Relaxed structures from a DFT study of interstitial Cu at the Ga core of the perfect 60° dislocation in GaAs (F-43m)

They can include metastable forms and reference structures, such as a clean host or a free molecule. Learned potentials proposed many of the starting structures, and made any amorphous part.

The defect in the dipole's cell (As288CuGa288, charge -3), relaxed in r2SCAN:
577
Lattice="18.9511 -19.7375 -0.8986 22.6495 19.7375 0.508 0 0 16.0337" pbc="T T T"
As 24.839 -0.403 -0.185
As 23.024 -3.696 0.025
Ga 18.333 -2.882 0.006
Ga 25.338 -2.843 0.044
Ga 23.18 -6.159 0.148
As 16.097 -3.758 0.089
As 20.65 -16.856 0.201
Ga 23.025 -16.022 0.202
As 23.188 -13.555 0.234
As 25.606 -10.267 0.234
Ga 20.92 -9.451 0.223
As 20.871 -6.99 0.167
As 27.96 -6.903 0.219
Ga 16.261 -6.2 0.225
As 30.347 -3.391 0.191
Ga 16.104 -16.051 0.257
As 16.266 -13.593 0.32
Ga 25.552 -12.756 0.253
Ga 18.566 -12.747 0.262
As 18.616 -10.29 0.265
Ga 27.954 -9.416 0.276
Ga 30.304 -5.94 0.282
Ga 14.06 -9.493 0.384
As 14.008 -7.068 0.389
Ga 11.646 -3.025 0.415
As 11.14 -0.65 0.388
As 11.779 -10.301 0.509
Ga 32.921 -2.689 0.457
Ga 9.472 -6.376 0.62
As 40.473 -0.44 0.633
As 33.565 -0.291 0.605
Ga 35.945 0.408 0.633
As 7.16 -7.052 0.725
As 9.473 -3.992 0.742
Ga 30.177 0.921 0.803
As 36.455 2.846 0.822
Ga 5.175 -2.855 0.872
Ga 1.224 0.441 1.03
Ga 32.108 3.944 0.997
Ga 34.428 7.025 0.955
As 5.721 -0.438 1.068
Ga 8.141 0.332 1.067
As 8.824 2.747 1.139
As 32.12 6.345 1.054
Ga 29.809 10.274 1.167
As 29.826 3.273 1.257
Ga 11.357 3.458 1.27
As 11.314 6.01 1.256
Ga 13.65 6.936 1.335
Ga 27.541 7.103 1.281
As 13.655 9.456 1.283
As 27.507 9.521 1.279
Ga 16.004 10.277 1.349
As 16.068 12.76 1.346
Ga 25.331 13.593 1.341
Ga 25.461 3.721 1.441
As 18.404 6.15 1.418
As 25.305 6.178 1.37
Ga 20.713 6.977 1.416
As 20.669 9.44 1.38
Ga 22.975 10.278 1.357
As 23.029 12.737 1.377
Ga 18.429 13.557 1.386
As 18.64 16.017 1.435
As 25.509 16.046 1.413
Ga 21.01 16.864 1.45
As 16.25 2.835 1.475
As 23.208 2.861 1.533
Ga 18.556 3.684 1.508
As 14.443 -0.546 1.551
Ga 16.672 0.385 1.68
As 21.349 -0.44 1.767
Ga 23.61 0.417 1.766
As 28.165 -0.347 1.866
As 19.515 -3.72 2.031
Ga 21.792 -2.881 1.997
As 26.619 -3.642 2.087
Ga 14.93 -2.934 2.075
Ga 28.971 -2.694 2.144
As 17.202 -16.886 2.245
Ga 19.529 -16.026 2.213
Ga 22.031 -12.733 2.239
As 22.087 -10.268 2.229
Ga 24.417 -9.445 2.228
As 17.413 -7.023 2.229
As 24.386 -6.973 2.168
Ga 19.69 -6.175 2.163
Ga 26.714 -6.114 2.202
As 19.704 -13.566 2.257
Ga 15.152 -12.756 2.339
As 29.118 -10.305 2.299
Ga 17.468 -9.472 2.275
As 31.472 -6.861 2.318
As 15.187 -10.315 2.372
Ga 12.865 -6.276 2.411
Ga 33.856 -6.102 2.44
As 12.749 -3.861 2.398
Ga 10.629 -9.536 2.537
As 34.032 -3.628 2.473
Ga 36.467 -2.857 2.541
As 10.61 -7.134 2.596
As 37.042 -0.439 2.625
Ga 39.39 0.411 2.641
Ga 32.441 0.67 2.624
Ga 6.074 -6.21 2.754
Ga 8.465 -3.096 2.789
Ga 35.401 3.732 2.845
As 6.163 -3.777 2.851
As 35.516 6.171 2.934
As 2.291 -0.412 3.034
Cu 30.216 0.111 3.004
As 33.111 3.025 2.966
As 9.056 -0.729 3.093
Ga 4.662 0.439 3.071
As 5.208 2.868 3.103
Ga 7.653 3.626 3.137
Ga 30.973 7.092 3.09
As 30.957 9.502 3.146
As 7.759 6.119 3.163
Ga 10.138 6.905 3.238
As 12.667 2.708 3.314
Ga 28.758 3.928 3.314
As 28.681 6.338 3.269
Ga 12.486 10.35 3.263
Ga 26.386 10.317 3.299
As 26.422 12.752 3.333
Ga 13.146 0.236 3.433
Ga 14.988 3.639 3.435
As 14.876 6.126 3.363
As 21.878 6.156 3.429
Ga 17.207 6.967 3.407
Ga 24.162 6.998 3.377
As 17.18 9.443 3.363
As 24.109 9.452 3.355
Ga 19.511 10.262 3.383
As 19.575 12.727 3.39
Ga 21.904 13.564 3.389
As 22.108 16.022 3.447
Ga 24.44 16.893 3.433
As 19.761 2.855 3.54
As 26.587 2.908 3.466
Ga 22.041 3.697 3.52
As 17.89 -0.449 3.733
Ga 20.152 0.406 3.733
As 24.764 -0.425 3.825
Ga 27.001 0.477 3.834
As 23.009 -3.709 4.03
Ga 18.331 -2.885 4.014
Ga 25.316 -2.854 4.038
As 16.095 -3.762 4.097
As 20.646 -16.857 4.209
Ga 23.022 -16.023 4.21
As 23.186 -13.556 4.242
As 25.605 -10.269 4.242
Ga 20.917 -9.455 4.231
As 20.866 -6.996 4.175
As 27.962 -6.907 4.225
Ga 16.258 -6.204 4.233
Ga 23.173 -6.169 4.155
As 30.366 -3.381 4.201
Ga 16.1 -16.047 4.26
As 16.266 -13.591 4.327
Ga 25.55 -12.757 4.261
Ga 18.565 -12.748 4.269
As 18.614 -10.292 4.274
Ga 27.952 -9.417 4.283
Ga 30.305 -5.931 4.298
Ga 14.053 -9.5 4.391
As 14.004 -7.074 4.397
Ga 11.646 -3.027 4.423
As 11.142 -0.651 4.395
As 11.772 -10.314 4.515
Ga 32.938 -2.651 4.465
Ga 9.472 -6.378 4.628
As 40.457 -0.436 4.647
As 33.614 -0.263 4.6
Ga 35.972 0.414 4.638
As 7.16 -7.057 4.733
As 9.472 -3.993 4.751
As 36.454 2.851 4.825
Ga 5.177 -2.855 4.881
Ga 1.214 0.442 5.042
Ga 32.083 3.923 5.01
Ga 34.417 7.009 4.96
As 5.725 -0.439 5.075
Ga 8.145 0.331 5.074
As 8.825 2.747 5.147
As 32.106 6.324 5.068
As 29.871 3.041 5.232
Ga 29.809 10.268 5.176
Ga 30.38 0.61 5.319
Ga 11.357 3.458 5.278
As 11.314 6.01 5.263
Ga 13.65 6.936 5.342
Ga 27.552 7.087 5.292
As 13.654 9.456 5.287
As 27.51 9.508 5.29
As 16.066 12.764 5.349
As 18.403 6.148 5.426
As 25.304 6.184 5.384
Ga 20.712 6.977 5.426
As 20.669 9.439 5.389
Ga 16.002 10.28 5.356
Ga 22.975 10.276 5.366
As 23.03 12.735 5.385
Ga 18.426 13.56 5.394
Ga 25.331 13.593 5.353
As 18.634 16.02 5.443
As 25.511 16.045 5.423
As 16.249 2.834 5.484
As 23.197 2.859 5.548
Ga 18.555 3.682 5.518
Ga 25.443 3.731 5.452
Ga 21.004 16.866 5.459
As 14.441 -0.548 5.56
Ga 16.669 0.383 5.689
As 21.333 -0.445 5.788
Ga 23.589 0.413 5.788
As 28.221 -0.313 5.874
As 19.512 -3.722 6.041
Ga 21.79 -2.884 6.006
As 26.597 -3.653 6.082
Ga 14.929 -2.936 6.084
Ga 28.927 -2.694 6.108
Ga 19.526 -16.027 6.221
Ga 22.03 -12.735 6.247
As 22.085 -10.271 6.238
Ga 24.415 -9.449 6.235
As 17.411 -7.024 6.237
As 24.381 -6.979 6.175
Ga 19.689 -6.177 6.171
Ga 26.708 -6.123 6.199
As 17.195 -16.885 6.252
As 19.701 -13.568 6.266
Ga 15.155 -12.754 6.346
As 29.118 -10.307 6.305
Ga 17.468 -9.472 6.283
As 31.481 -6.877 6.319
As 15.186 -10.314 6.379
Ga 12.863 -6.28 6.419
Ga 33.86 -6.104 6.447
As 12.748 -3.865 6.406
Ga 10.627 -9.543 6.544
As 34.033 -3.627 6.477
As 10.608 -7.14 6.604
Ga 36.466 -2.859 6.554
As 37.025 -0.438 6.647
Ga 32.437 0.644 6.626
Ga 39.382 0.412 6.664
Ga 6.074 -6.213 6.762
Ga 8.464 -3.098 6.798
Ga 35.407 3.742 6.849
As 6.163 -3.779 6.86
As 35.518 6.177 6.941
As 2.299 -0.41 7.037
As 33.128 3.008 6.967
As 9.055 -0.73 7.101
Ga 4.666 0.44 7.076
As 5.209 2.869 7.11
Ga 7.654 3.626 7.145
Ga 30.975 7.084 7.1
Ga 28.776 3.849 7.235
As 7.759 6.118 7.171
Ga 10.138 6.904 7.246
As 30.954 9.494 7.156
As 12.665 2.707 7.323
As 28.7 6.277 7.264
Ga 12.49 10.338 7.274
Ga 26.39 10.307 7.309
As 26.423 12.745 7.343
Ga 13.145 0.235 7.442
Ga 14.986 3.638 7.443
As 14.875 6.125 7.371
As 21.877 6.156 7.439
Ga 17.205 6.965 7.414
Ga 24.16 6.999 7.389
As 17.179 9.44 7.368
As 24.109 9.453 7.366
Ga 19.509 10.261 7.39
As 19.576 12.725 7.395
Ga 21.903 13.564 7.396
Ga 24.441 16.897 7.438
As 26.581 2.91 7.472
Ga 22.038 3.698 7.534
As 22.111 16.021 7.451
As 19.759 2.855 7.552
As 17.882 -0.45 7.746
Ga 20.142 0.406 7.75
As 24.782 -0.43 7.841
Ga 27.013 0.486 7.788
As 23.01 -3.71 8.04
Ga 18.33 -2.885 8.023
Ga 25.319 -2.86 8.044
As 16.094 -3.762 8.107
As 20.65 -16.855 8.215
Ga 23.025 -16.022 8.218
As 25.605 -10.269 8.249
Ga 20.917 -9.456 8.24
As 20.866 -6.996 8.184
As 27.959 -6.909 8.227
Ga 16.258 -6.204 8.242
Ga 23.174 -6.171 8.163
As 30.341 -3.417 8.185
Ga 16.1 -16.051 8.27
As 16.262 -13.593 8.336
As 23.188 -13.555 8.25
Ga 25.551 -12.758 8.269
Ga 18.563 -12.75 8.277
As 18.613 -10.293 8.282
Ga 27.953 -9.422 8.29
Ga 30.306 -5.96 8.287
Ga 14.055 -9.499 8.399
As 14.004 -7.073 8.406
Ga 11.646 -3.029 8.431
As 11.141 -0.654 8.404
As 11.774 -10.311 8.525
Ga 32.9 -2.715 8.472
Ga 9.471 -6.382 8.636
As 40.482 -0.442 8.646
As 33.517 -0.299 8.607
Ga 35.923 0.421 8.644
As 7.159 -7.061 8.741
As 9.472 -3.996 8.759
As 36.444 2.854 8.834
Ga 5.176 -2.854 8.888
Ga 1.231 0.443 9.046
Ga 32.127 3.922 9.009
Ga 34.424 7.014 8.969
As 5.723 -0.437 9.084
Ga 8.143 0.332 9.082
As 32.116 6.324 9.078
As 8.824 2.747 9.155
Ga 29.808 10.264 9.183
As 29.88 3.116 9.258
Ga 11.356 3.457 9.288
As 11.313 6.008 9.272
Ga 27.566 7.048 9.286
As 13.657 9.447 9.297
As 27.517 9.48 9.291
As 18.4 6.149 9.435
As 25.306 6.182 9.392
Ga 13.651 6.93 9.352
Ga 20.708 6.978 9.434
As 20.666 9.441 9.397
Ga 16.005 10.271 9.362
Ga 22.971 10.28 9.373
As 23.028 12.739 9.392
As 16.073 12.752 9.351
Ga 18.431 13.553 9.402
Ga 25.328 13.6 9.355
As 18.645 16.013 9.446
As 25.509 16.05 9.428
As 16.247 2.834 9.494
Ga 18.552 3.683 9.529
Ga 25.454 3.732 9.469
Ga 21.013 16.862 9.465
As 14.439 -0.547 9.571
As 23.207 2.859 9.556
Ga 16.666 0.384 9.702
As 21.339 -0.444 9.797
As 28.281 -0.362 9.813
Ga 23.596 0.414 9.796
As 19.513 -3.721 10.05
Ga 21.791 -2.883 10.016
Ga 30.301 0.869 10.03
As 26.608 -3.648 10.092
Ga 14.929 -2.935 10.093
Ga 28.968 -2.759 10.136
Ga 19.532 -16.024 10.228
As 22.088 -10.268 10.246
Ga 24.42 -9.446 10.244
As 17.412 -7.022 10.246
As 24.387 -6.974 10.183
Ga 19.69 -6.176 10.18
Ga 26.717 -6.123 10.209
As 17.204 -16.884 10.257
As 19.705 -13.565 10.273
Ga 22.033 -12.733 10.255
As 29.117 -10.309 10.314
Ga 17.47 -9.47 10.292
As 31.478 -6.88 10.321
Ga 15.161 -12.749 10.357
As 15.188 -10.31 10.389
Ga 12.864 -6.279 10.428
Ga 33.864 -6.128 10.447
As 12.748 -3.864 10.415
As 34.045 -3.657 10.468
Ga 10.629 -9.541 10.554
As 10.608 -7.138 10.613
Ga 36.477 -2.867 10.553
As 37.049 -0.445 10.616
Ga 39.402 0.413 10.648
Ga 32.613 0.676 10.693
Ga 6.074 -6.209 10.767
Ga 8.465 -3.097 10.805
As 6.163 -3.776 10.866
Ga 35.432 3.757 10.868
As 2.297 -0.41 11.049
As 33.146 3.052 11
As 35.523 6.188 10.955
As 9.055 -0.729 11.109
Ga 4.666 0.44 11.086
As 5.208 2.869 11.119
Ga 30.983 7.084 11.112
Ga 7.653 3.626 11.153
As 7.759 6.117 11.18
As 30.957 9.495 11.164
As 12.665 2.707 11.332
Ga 28.794 3.859 11.328
As 28.705 6.284 11.285
Ga 10.138 6.902 11.255
Ga 12.488 10.334 11.278
Ga 26.386 10.318 11.294
As 26.421 12.753 11.34
As 14.875 6.124 11.382
As 21.876 6.157 11.444
Ga 17.206 6.966 11.425
Ga 24.157 7.005 11.393
As 17.179 9.441 11.379
As 24.108 9.458 11.369
Ga 19.51 10.261 11.4
As 19.577 12.724 11.406
Ga 21.904 13.564 11.406
Ga 24.441 16.896 11.449
Ga 13.143 0.236 11.451
As 26.602 2.897 11.476
Ga 14.985 3.639 11.454
Ga 22.043 3.698 11.541
As 22.111 16.021 11.462
As 19.762 2.857 11.56
As 17.887 -0.447 11.755
As 24.823 -0.428 11.829
Ga 20.148 0.407 11.759
Ga 27.069 0.47 11.774
As 23.015 -3.706 12.048
Ga 18.332 -2.883 12.033
As 16.096 -3.76 12.115
Ga 25.328 -2.863 12.059
As 20.649 -16.855 12.225
Ga 23.024 -16.022 12.227
Ga 20.92 -9.453 12.248
As 20.869 -6.993 12.192
As 27.961 -6.907 12.24
Ga 23.178 -6.167 12.172
As 30.361 -3.426 12.211
Ga 16.113 -16.049 12.279
As 16.269 -13.591 12.344
As 23.188 -13.555 12.259
Ga 25.552 -12.758 12.278
Ga 18.569 -12.747 12.286
As 18.616 -10.29 12.29
As 25.606 -10.268 12.259
Ga 27.954 -9.422 12.3
Ga 16.259 -6.203 12.25
Ga 30.312 -5.968 12.298
Ga 14.055 -9.498 12.409
As 14.005 -7.072 12.414
Ga 11.646 -3.026 12.44
As 11.14 -0.651 12.414
As 11.774 -10.311 12.535
Ga 32.937 -2.76 12.47
Ga 9.472 -6.376 12.644
As 33.669 -0.381 12.582
Ga 36.02 0.411 12.636
As 7.16 -7.052 12.747
As 40.466 -0.438 12.655
As 9.472 -3.992 12.767
As 36.462 2.855 12.847
Ga 5.177 -2.855 12.896
Ga 34.419 7.012 12.985
As 5.724 -0.438 13.093
Ga 8.144 0.332 13.091
Ga 1.221 0.443 13.056
Ga 32.089 3.915 13.056
As 32.11 6.32 13.093
As 8.824 2.747 13.164
Ga 29.81 10.274 13.188
As 29.871 3.058 13.345
Ga 11.356 3.458 13.296
As 11.313 6.009 13.281
Ga 27.542 7.108 13.27
As 13.655 9.453 13.306
As 27.506 9.524 13.283
As 18.402 6.15 13.444
As 25.306 6.185 13.388
Ga 13.65 6.934 13.361
Ga 20.712 6.978 13.443
As 20.669 9.44 13.405
Ga 16.004 10.274 13.373
Ga 22.974 10.279 13.382
As 23.03 12.737 13.402
As 16.068 12.756 13.366
Ga 18.429 13.555 13.41
Ga 25.331 13.594 13.363
As 25.511 16.046 13.437
As 16.249 2.835 13.502
Ga 18.554 3.684 13.536
Ga 25.464 3.732 13.475
As 18.64 16.015 13.457
Ga 21.01 16.865 13.474
As 14.44 -0.545 13.578
As 23.216 2.86 13.559
Ga 16.667 0.386 13.709
As 21.365 -0.436 13.796
As 28.282 -0.377 13.797
Ga 23.632 0.417 13.802
Ga 21.798 -2.877 14.025
As 19.519 -3.716 14.058
As 26.602 -3.656 14.108
Ga 14.93 -2.932 14.101
Ga 28.951 -2.752 14.137
Ga 19.531 -16.026 14.239
As 24.384 -6.975 14.193
Ga 19.693 -6.171 14.188
Ga 26.712 -6.125 14.224
As 17.202 -16.886 14.271
As 19.704 -13.566 14.283
Ga 22.032 -12.733 14.265
As 22.087 -10.269 14.255
As 29.118 -10.306 14.325
Ga 17.472 -9.467 14.3
Ga 24.418 -9.447 14.254
As 17.415 -7.019 14.254
As 31.476 -6.87 14.342
Ga 15.165 -12.747 14.365
As 15.191 -10.308 14.397
Ga 12.867 -6.273 14.436
As 12.75 -3.859 14.424
Ga 30.285 0.822 14.356
Ga 33.862 -6.118 14.466
As 34.04 -3.646 14.504
Ga 10.634 -9.529 14.562
As 10.612 -7.128 14.621
Ga 36.473 -2.864 14.566
Ga 32.653 0.617 14.556
As 37.038 -0.443 14.659
Ga 39.393 0.411 14.67
Ga 6.074 -6.21 14.777
Ga 8.464 -3.096 14.814
As 6.163 -3.776 14.876
Ga 35.43 3.756 14.879
As 33.16 3.016 14.997
As 35.529 6.188 14.962
As 9.054 -0.728 15.119
As 2.296 -0.412 15.055
Ga 4.665 0.439 15.094
As 5.209 2.869 15.128
Ga 30.979 7.113 15.116
Ga 7.654 3.626 15.162
As 7.759 6.118 15.189
As 30.962 9.519 15.171
As 12.666 2.708 15.34
Ga 28.768 4.02 15.282
As 28.673 6.407 15.272
Ga 10.138 6.904 15.263
Ga 12.488 10.341 15.29
Ga 26.387 10.314 15.314
As 14.876 6.127 15.389
Ga 17.207 6.967 15.433
Ga 24.165 6.998 15.401
As 17.18 9.442 15.389
As 24.11 9.452 15.379
Ga 19.511 10.262 15.408
As 19.576 12.726 15.415
As 26.422 12.75 15.353
Ga 21.904 13.564 15.414
Ga 13.144 0.236 15.459
As 26.622 2.933 15.474
Ga 14.986 3.64 15.461
Ga 22.046 3.697 15.545
As 21.88 6.156 15.452
As 22.11 16.022 15.47
Ga 24.441 16.894 15.456
As 19.764 2.857 15.564
Ga 27.095 0.501 15.742
As 17.892 -0.446 15.757
Ga 20.155 0.408 15.757
